With LAK on r2SCAN geometries, we obtain for an O atom (bonded to 3 Ga; to 2 Ga and 1 Zn without the defect; 1.64 Å from the defect) at an O vacancy (charge +2; the missing O was bonded to 3 Ga; nearest metals Ga at 1.7 Å, Ga at 1.9 Å, Zn at 3.1 Å, Zn at 3.3 Å and Ga at 3.4 Å) in a-In–Ga–Zn–O with cation ratio In:Ga:Zn = 1:3:2 (remark: such values missed their lab check; a learned potential made the glass; includes a lasting rearrangement of the glass) a ¹⁷O quadrupole coupling C_Q (eQV_zz/h) of 5.74 MHz. With r2SCAN meta-GGA, we obtain for an O atom (bonded to 1 In and 2 Ga; 2.90 Å from the defect) at an O vacancy (charge +2; the missing O was bonded to 2 In and 1 Ga; nearest metals In at 2.1 Å, Ga at 2.5 Å, In at 2.6 Å, In at 3.2 Å and In at 3.3 Å) in amorphous In-Ga oxide (In:Ga = 1:1) (remark: such values missed their lab check; a learned potential made the glass; includes a lasting rearrangement of the glass) a ¹⁷O quadrupole coupling C_Q (eQV_zz/h) of 5.49 MHz and a η<sub>Q</sub> of 0.39. Calculations on an O atom (bonded to 1 In, 1 Ga and 2 Zn; 3.96 Å from the defect) at interstitial H (charge -1; as a hydroxyl; nearest metals Ga at 2.5 Å, Zn at 2.7 Å, In at 2.8 Å, In at 3.1 Å and In at 3.1 Å) in InGaZnO<sub>4</sub> in a low-density amorphous state at 4.75 g/cm³ with r2SCAN meta-GGA (remark: such values missed their lab check; a learned potential made the glass; metals trap two of the electrons, and in HSE06 such forms are almost never as stable as charge +1; includes a lasting rearrangement of the glass) yield a ¹⁷O quadrupole coupling C_Q (eQV_zz/h) of 3.36 MHz and a η<sub>Q</sub> of 0.88. Calculations on an O atom (of a hydroxyl; neighbours In at 2.13 Å (which has 5 O), Zn at 2.16 Å (4 O), In at 2.22 Å (5 O); H at 0.976 Å; 0.98 Å from the defect) at interstitial H (charge +1; as a hydroxyl; nearest metals In at 2.6 Å, In at 2.7 Å, Zn at 2.9 Å, In at 3.2 Å and In at 3.3 Å) in a-In–Ga–Zn–O with cation ratio In:Ga:Zn = 4:2:3 with r2SCAN meta-GGA (remark: such values missed their lab check; a learned potential made the glass) yield a ¹⁷O quadrupole coupling C_Q (eQV_zz/h) of -5.93 MHz and a η<sub>Q</sub> of 0.40. Calculations on an O atom (bonded to 2 Ga and 1 Zn at 1.82 to 2.06 Å) in a-In–Ga–Zn–O with cation ratio In:Ga:Zn = 1:3:6 (defect-free, quenched sample 3) with LAK on r2SCAN geometries (remark: such values missed their lab check; a learned potential made the glass) yield a ¹⁷O quadrupole coupling C_Q (eQV_zz/h) of 4.26 MHz. Calculations on an O atom (bonded to 1 In, 1 Ga and 2 Zn; 2.67 Å from the defect) at interstitial H (charge -1; as H on metal; nearest metals Zn at 1.7 Å, In at 1.9 Å, Zn at 3.2 Å, Ga at 3.3 Å and Ga at 3.3 Å) in amorphous In-Ga-Zn oxide (In:Ga:Zn = 1:1:2) with r2SCAN meta-GGA (remark: such values missed their lab check; a learned potential made the glass; usually not the lowest form at this charge) yield a ¹⁷O quadrupole coupling C_Q (eQV_zz/h) of -2.54 MHz and a η<sub>Q</sub> of 0.75. With HSE06 on r2SCAN geometries, we obtain for an O atom (bonded to 2 Ga and 1 Zn; 3.78 Å from the defect) at interstitial H (charge -1; as a hydroxyl; nearest metals Zn at 2.4 Å, Ga at 2.4 Å, Ga at 2.9 Å, Ga at 3.1 Å and Ga at 3.6 Å) in a-Ga-Zn-O (cation ratio Ga:Zn = 5:1) (remark: such values missed their lab check; a learned potential made the glass; metals trap two of the electrons, and in HSE06 such forms are almost never as stable as charge +1; includes a lasting rearrangement of the glass; the sign means little, as η is near 1) a ¹⁷O quadrupole coupling C_Q (eQV_zz/h) of 5.19 MHz. With r2SCAN meta-GGA, we obtain for an O atom (bonded to 4 In; 3.18 Å from the defect) at interstitial H (charge +1; as a hydroxyl; nearest metals In at 2.4 Å, In at 2.6 Å, Ga at 2.6 Å, Ga at 2.6 Å and Zn at 2.7 Å) in amorphous In-Ga-Zn oxide (In:Ga:Zn = 3:2:1) (remark: such values missed their lab check; a learned potential made the glass; the sign means little, as η is near 1) a ¹⁷O quadrupole coupling C_Q (eQV_zz/h) of -2.11 MHz and a η<sub>Q</sub> of 0.92. Calculations on an O atom (bonded to 1 In and 3 Zn; 3.89 Å from the defect) at an O vacancy holding one H (charge +1; as H on metal; the missing O was bonded to 1 In and 3 Zn; nearest metals Zn at 1.7 Å, In at 2.1 Å, Zn at 2.2 Å, Zn at 2.5 Å and Zn at 3.1 Å) in amorphous In-Zn oxide (In:Zn = 1:3) with r2SCAN meta-GGA (remark: such values missed their lab check; a learned potential made the glass) yield a ¹⁷O quadrupole coupling C_Q (eQV_zz/h) of 2.59 MHz and a η<sub>Q</sub> of 0.28. Calculations on an O atom (bonded to 3 In and 1 Ga at 1.90 to 2.49 Å) in amorphous In-Ga oxide (In:Ga = 3:1) (defect-free, quenched sample 2) with LAK on r2SCAN geometries (remark: such values missed their lab check; a learned potential made the glass; the sign means little, as η is near 1) yield a ¹⁷O quadrupole coupling C_Q (eQV_zz/h) of -2.28 MHz. With LAK on r2SCAN geometries, we obtain for an O atom (bonded to 2 In and 2 Zn; 2.92 Å from the defect) at interstitial H (charge -1; as H on metal; nearest metals Zn at 1.7 Å, In at 1.8 Å, Zn at 2.7 Å, Zn at 2.8 Å and Zn at 2.8 Å) in a-In-Zn-O (cation ratio In:Zn = 1:1) (remark: such values missed their lab check; a learned potential made the glass; usually not the lowest form at this charge) a ¹⁷O quadrupole coupling C_Q (eQV_zz/h) of -1.76 MHz. With HSE06 on r2SCAN geometries, we obtain for an O atom (bonded to 3 Ga; 2.78 Å from the defect) at an O vacancy holding one H (charge +1; as H on metal; the missing O was bonded to 2 In and 2 Ga; nearest metals Ga at 1.8 Å, Ga at 2.2 Å, In at 2.3 Å, In at 2.7 Å and Ga at 3.5 Å) in amorphous In-Ga oxide (In:Ga = 1:2) (remark: such values missed their lab check; a learned potential made the glass; includes a lasting rearrangement of the glass; the sign means little, as η is near 1) a ¹⁷O quadrupole coupling C_Q (eQV_zz/h) of 5.56 MHz.